DFT results

When Hg2Zn3S4Se (space group R3m) is calculated with Stillinger-Weber (force field) (remark: without LO-TO splitting), the top zone-centre optical mode is 450 cm-1.